We ran GGA-PBEsol on F diffusion along the coincidence interface of Cu(111) with Si-terminated 3C-SiC(111) (matched at 13:9 surface cells, rotated by 13.9°, SiC strained by -1.4% and -1.4%) (remark: the same calculation in r2SCAN missed its lab check; an idealized interface) and found that its ΔE$_{seg}$ (reference: most stable solute site in bulk Cu, negative = segregation favored) is -2.19 eV.